Calculated properties

## Si0.5Ge0.5(100)-(2×1), with one H on each dimer atom, surface Si atom (bonded to 3 Ge, and to Hf of the adsorbate; 0.2 Å above the adsorbate-free surface's top heavy atom) beside the adsorbed product of the step Si-H* + Hf(NEtMe)4 → Si-Hf(NEtMe)3* + HNEtMe, coverage 0.82 per nm²
r2SCAN+rVV10 results
remark: one random arrangement of the alloy; the product may have lower forms
minimum bond distance r$_{min}$(Si–Ge): 2.41 Å
maximum Si–Ge bond length: 2.47 Å
distance from surface Si to the bonded Hf atom of the adsorbate: 2.78 Å